With PET-OMat-S (machine-learned potential), we obtain for stannite-type Cu2MnSnSe4 an enthalpy of formation of -0.33 eV per atom. With PBE+D3(BJ), we obtain for HfSnCl8 (space group P2) (1 + 1 superlattice) an enthalpy of formation of -1.48 eV per atom. Calculations on Pb2HfTiN4 (space group Pmc21, No. 26) (2/2 superlattice) with PBEsol yield an enthalpy of formation of -0.68 eV per atom. Calculations on Zr2TaNbN4 (space group P21/m, No. 11) (2/2 superlattice) with r2SCAN yield an enthalpy of formation of -1.60 eV per atom. With PBE, we obtain for MgFeS2O8 (space group C2/m) (1 + 1 superlattice) an enthalpy of formation of -1.60 eV per atom. With PBE, we obtain for Hf2TaNbC2N2 (space group R3m, No. 160) (2/2 superlattice) an enthalpy of formation of -1.15 eV per atom. With PBE, we obtain for Ag5CuInSn (space group Pm, No. 6) (2/2 superlattice) an enthalpy of formation of 0.00 eV per atom. Calculations on Zr2SiGeO8 (space group I-4) with PBE (remark: doubtful: it includes the strain energy of another functional's geometry) yield an enthalpy of formation of -2.74 eV per atom. With rev-vdW-DF2, we obtain for Y2Ir2MgAl (space group Pmma, No. 51) (1/1 superlattice) (remark: doubtful: it includes the strain energy of another functional's geometry) an enthalpy of formation of -0.68 eV per atom. With PBE+D3(BJ), we obtain for PtPdTe2Se2 (space group P2, No. 3) (2/2 superlattice) an enthalpy of formation of -0.34 eV per atom. Calculations on AlGaPAs (space group R3m, No. 160) (1/1 superlattice) with LDA (remark: doubtful: it includes the strain energy of another functional's geometry) yield an enthalpy of formation of -0.43 eV per atom. With LDA, we obtain for TiRuRhCo (space group Pmmm, No. 47) (remark: doubtful: it includes the strain energy of another functional's geometry) an enthalpy of formation of -0.38 eV per atom. Calculations on TaVNb2As2P2 (space group Pmm2, No. 25) (1/1 superlattice) with PW91 (remark: doubtful: it includes the strain energy of another functional's geometry) yield an enthalpy of formation of -0.75 eV per atom. With LDA, we obtain for PdNiSe4 (space group P2/m, No. 10) (remark: doubtful: it includes the strain energy of another functional's geometry) an enthalpy of formation of -0.34 eV per atom. Calculations on ZrHfTiPdSi4 (space group Pm, No. 6) (2/2 superlattice) with PBEsol yield an enthalpy of formation of -0.68 eV per atom. With vdW-DF2, we obtain for SrPdPt (space group Imma, No. 74) (1/1 superlattice) (remark: doubtful: it includes the strain energy of another functional's geometry) an enthalpy of formation of -0.90 eV per atom. Calculations on CoIrAl2 (space group P4/mmm, No. 123) with PET-OMat-S (machine-learned potential) yield an enthalpy of formation of -0.76 eV per atom. With PBE, we obtain for Co3Ni3N2 (space group P312, No. 149) (2/2 superlattice) (remark: doubtful: it includes the strain energy of another functional's geometry) an enthalpy of formation of 0.00 eV per atom. Calculations on Zr3CN (space group R3m, No. 160) with LDA yield an enthalpy of formation of -1.27 eV per atom. With r2SCAN, we obtain for HfTaCN (space group R3m, No. 160) (remark: doubtful: it includes the strain energy of another functional's geometry) an enthalpy of formation of -1.30 eV per atom. With PBEsol, we obtain for HfZrTi2N2 (space group Pm, No. 6) (1/1 superlattice) (remark: doubtful: it includes the strain energy of another functional's geometry) an enthalpy of formation of -1.39 eV per atom. With AM05, we obtain for CoNiTe4 (space group P-3m1) (1 + 1 superlattice) an enthalpy of formation of -0.11 eV per atom. Calculations on AgAuY2O4 (space group P-6m2) with r2SCAN (remark: doubtful: it includes the strain energy of another functional's geometry) yield an enthalpy of formation of -2.51 eV per atom. With WC, we obtain for HfGe (space group P63/mmc) (remark: doubtful: it includes the strain energy of another functional's geometry) an enthalpy of formation of -0.53 eV per atom. Calculations on MgCdSi2As4 (space group I-4, No. 82) with LDA (remark: doubtful: it includes the strain energy of another functional's geometry) yield an enthalpy of formation of -0.20 eV per atom. Calculations on In2MnNi (space group P4/mmm, No. 123) with PET-OMat-S (machine-learned potential) yield an enthalpy of formation of 0.05 eV per atom. Calculations on HgPbMg2Se4 (space group P3m1, No. 156) (3/3 superlattice) with PBEsol yield an enthalpy of formation of -0.70 eV per atom. With PBE+D3(BJ), we obtain for NbWS4 (space group P-6m2) an enthalpy of formation of -1.04 eV per atom. With PBE, we obtain for Hf2Zr2CN3 (space group Cm, No. 8) (4/4 superlattice) an enthalpy of formation of -1.74 eV per atom. Calculations on a 2D sheet of In2S3 with PET-OMAD-S+D3(BJ) (machine-learned potential) yield an enthalpy of formation of -0.61 eV per atom. Calculations on Cs2SnGeBr6 (space group P4/mmm, No. 123) (1/1 superlattice) with PBEsol yield an enthalpy of formation of -1.30 eV per atom. With PBE, we obtain for PdBrCl (space group P2/c, No. 13) (2/2 superlattice) (remark: doubtful: it includes the strain energy of another functional's geometry) an enthalpy of formation of -0.43 eV per atom.